DFT results

compound; space group; theory; bulk modulus B0 [GPa]
Nb3TaAs2P2; #5; SevenNet-l3i5 (machine-learned potential); 175
TaNbPd; P4/nmm; MACE-MPA-0 (machine-learned potential); 198
Ru12MoV3; #44; DFT-r2SCAN; 296
ZnMg3C4N8; #5; PET-OMat-S (machine-learned potential); 62